Calculations on the reaction HBr(g) → HBr(surface, split or whole) on initially bare rutile SnO2(110), after adsorbing 2.3 HBr per nm² (1.29 nm² cell) with HSE06//r²SCAN+rVV10 (remark: not checked against measurements; sensitive to the slab's thickness) yield a mean reaction energy (from zero up to this coverage) of -2.26 eV and a mean reaction energy (from 1.6 per nm² up to this coverage) of -2.14 eV.
With HSE06//r²SCAN+rVV10, we obtain for the reaction 1/2 H2(g) → H(surface) on Si0.5Ge0.5(100)-p(2×2) buckled dimers + 3.3 H/nm² (adsorbed on the bare surface) (surface unit cell of 1.23 nm²) (remark: r2SCAN+rVV10 missed its lab check on metals; one random arrangement of the alloy) a mean reaction energy (from zero up to this coverage) of -0.82 eV and a mean reaction energy (from 1.6 per nm² up to this coverage) of -0.85 eV.